Calculations on S replacing N (site 3 of 3) in trigonal Ti2HfCN2 [P-3m1] (1 in 16) with r²SCAN yield an electronic DOS in a window of about ±0.4 eV centered on the Fermi energy of 0.342 states/eV per atom. With HSE06, we obtain for monoclinic Ca2ZrSnP3N [Pm] an electronic DOS in a window of about ±0.4 eV centered on the Fermi energy of 0.064 states/eV per atom. Calculations on Ga replacing Zn (11-fold site) in orthorhombic Ir2AuZn4 [Cmmm] (1 in 16) with HSE06 yield an electronic DOS in a window of about ±0.4 eV centered on the Fermi energy of 0.203 states/eV per atom. Calculations on Se replacing S in cubic TiCu3S4 [P-43m] (1 in 16) with r²SCAN yield an electronic DOS in a window of about ±0.4 eV centered on the Fermi energy of 0.711 states/eV per atom. Calculations on Pd replacing Au (next to 3 Au) in orthorhombic Ba2Au3Ge [Pmm2] (16.7% Pd) with r2SCAN+SOC yield an electronic DOS in a window of about ±0.4 eV centered on the Fermi energy of 0.490 states/eV per atom. Calculations on hexagonal YCr6Ge6 [P6/mmm] with r²SCAN yield an electronic DOS in a window of about ±0.4 eV centered on the Fermi energy of 0.700 states/eV per atom. Calculations on a neutral La vacancy in CaLaSe2 [P4/mmm] (32-atom cell) with PBEsol yield an electronic DOS in a window of about ±0.4 eV centered on the Fermi energy of 0.290 states/eV per atom. Calculations on rhombohedral Ti4Rh3 [R-3] with HSE06 yield an electronic DOS in a window of about ±0.4 eV centered on the Fermi energy of 0.713 states/eV per atom. Calculations on La substituting for Zr in ZrWMo2S8 [P3m1] (1 in 4) with HSE06 yield an electronic DOS in a window of about ±0.4 eV centered on the Fermi energy of 0.085 states/eV per atom. With HSE06, we obtain for a neutral Zr-on-La antisite in rhombohedral La6ZrO12 [R-3] (38-atom cell) an electronic DOS in a window of about ±0.4 eV centered on the Fermi energy of 0.765 states/eV per atom. Calculations on P replacing N (site 1 of 2) in hexagonal Zr3CN2 [P-6m2] (1 in 12) with optB86b-vdW (remark: doubtful: the average over energy may be far from the value at the Fermi level itself, and can even change the other way) yield an electronic DOS in a window of about ±0.4 eV centered on the Fermi energy of 0.282 states/eV per atom. With HSEsol, we obtain for a neutral Se-site vacancy (site 4 of 4) in trigonal Pt5Se8Te2 [P-3m1] (45-atom cell) an electronic DOS in a window of about ±0.4 eV centered on the Fermi energy of 0.246 states/eV per atom.